| Compound | System | Method | Remark | Result |
|---|---|---|---|---|
| isolated neutral He–Au atom pair | lowest electronic state found, classical scattering by the repulsive part of the potential, by centre-of-mass energy | scalar-relativistic ωB97M-V | not checked against measurements | momentum-transfer cross section (at 100 eV) 1.74 Å²; momentum-transfer cross section (at 300 eV) 0.929 Å²; momentum-transfer cross section (at 1000 eV) 0.408 Å²; momentum-transfer cross section (at 3000 eV) 0.163 Å² |
| gas-phase dissociation GeEt3Cl⁺ → GeEt3⁺ + Cl | - | ωB97M-V//ωB97X-D3(BJ) | not checked against measurements | dissociation energy at 0 K 1.73 eV |
| monoclinic zirconia | Ni substitutional on Zr | r²SCAN | - | local moment on the Ni atom (charge -2, in its PAW sphere) 1.67 μB; local moment on the Ni atom (charge -3, in its PAW sphere) 0.96 μB |
| SiMe3(OMe) adsorbed on TiN(111), with a full layer of O in the places of the next N | coverage 1.08 per nm², intact | rev-vdW-DF2 | an idealized termination; a bond of the surface opens | shortest bond from adsorbate O to surface Ti 2.03 Å |
| B adatom on the Si-terminated (10-12) surface of NbSi<sub>2</sub> | - | optB88-vdW//rev-vdW-DF2 | the same calculation in rev-vdW-DF2 missed its lab check | formation energy (against BH3(g) and H2(g)) -1.04 eV |
| AlN(0001) with 0.75 ML NH<sub>2</sub> and 0.25 ML NH<sub>3</sub> on the top-layer Al atoms | band of the N-H stretch of hydrogen-bonded NH2 bonded to Al (3 modes per cell), 1.0 nm² cell | GGA-PBEsol | the slab has an unscreened polarization field | harmonic wavenumber (intensity-weighted mean) 3233 cm-1 |
| vacancy on an inner site of N in free-standing monolayer WSi2N4 | - | r2SCAN+rVV10 + spin-orbit coupling | such values missed their lab check | transition level above valence band (-1/-2) 2.61 eV; transition level below conduction band (-1/-2) -0.38 eV; transition level relative to the vacuum level (-1/-2) -2.61 eV |
| Ti(OiPr)4 adsorbed on Si0.5Ge0.5(100)-(2×1), with one H on each dimer atom | coverage 0.41 per nm², intact | r2SCAN+rVV10 | one random arrangement of the alloy | net Bader charge on the adsorbate -0.04 e; vacuum level shift on adsorption -0.34 eV |
| c-silicon | Ni on a lattice site, net spin 1 μB at charge -1 and 2 μB at charge -2 | HISS | the spin is unsure; the carrier changes its orbital on the way; from an extrapolated curve; such barriers missed their lab check, and real ones can be far lower | classical capture barrier from the configuration-coordinate curves (hole capture at charge -2) 1.16 eV |
| α-cristobalite SiO<sub>2</sub>(101) at a coverage of 4.9 NH<sub>2</sub> nm⁻² | band of the symmetric N-H stretch of weakly hydrogen-bonded NH2 bonded to Si (the lower in wavenumber of 2 such; 4 modes per cell) at the reacting site before the step N-H* + HfCl4 → N-HfCl3* + HCl, 1.6 nm² cell | HSE06-D3(BJ) | such values missed their lab check in r2SCAN+rVV10; one of several forms of this termination | harmonic wavenumber (intensity-weighted mean) 3477 cm-1 |
| Me-amd adsorbed on Si-terminated NiSi2(111) | Me-amd: N,N'-dimethylacetamidinate | rev-vdW-DF2 | - | shortest bond from adsorbate N to surface Si 1.87 Å; longest C-N bond length within the adsorbate 1.48 Å; C-C bond length within the adsorbate 1.51 Å |
| clean (-111)-oriented slab of monoclinic HfO<sub>2</sub> | ligand transfer O* + SO2Cl2 → O-SO2Cl* + Cl*, which hands Cl to a top Hf atom (originally bonded to 6 O), 1.31 nm² cell | RPBE//r2SCAN+rVV10 | not checked against measurements; the ligand ends on another atom | reaction energy (from the separated reactants to the product) -0.80 eV; reaction energy (from the separated reactants to the product, at the best site found) -1.35 eV |
| diamond(100)-(2×1), with one H on each dimer atom | surface C atom (bonded to H and 3 C; level with the surface's top heavy atom; one of 16 alike) | r2SCAN+rVV10 | - | bond length C-H 1.09 Å; shortest bond length C-C 1.54 Å; longest bond length C-C 1.62 Å |
| amorphous MoO<sub>3</sub> surface bearing 4.1 OH groups per square nanometer, a model of the native oxide on Mo metal | H2O adsorbed on a full inhibitor layer of (dimethylamino)trimethylsilane (bound by SiMe3(NMe2) + H* → SiC3H9* + C2H7N; 2.7 per nm²), 1.46 nm² cell | transition-state theory on ωB97M-V//r2SCAN+rVV10 | r2SCAN+rVV10 missed its lab check on layers' densities and losses; one patch of a glass that a learned potential made | Arrhenius activation energy of molecular desorption (250 °C) 0.29 eV; log10 of the rate constant of molecular desorption in s⁻¹ (150 °C) 12.2; log10 of the rate constant of molecular desorption in s⁻¹ (250 °C) 12.9 |
| the transition state of the gas-phase protolysis RuCp2 + CH3OH → Ru(CH3O)Cp + CpH | singlet path | ωB97X-D3(BJ) | - | H-C distance (forming bond) 1.27 Å; H-C Mayer bond order (forming bond) 0.62 |
| gas-phase ion-pair formation e⁻ + 4-MeOC6H4NH2 → C6H6NO⁺ (SMILES Nc1ccc([O])cc1) + CH3⁻ + e⁻ | parent molecule: 4-methoxyaniline | r2SCAN-D4//ωB97X-D3(BJ) | not checked against measurements | thermochemical threshold energy at 0 K 9.43 eV |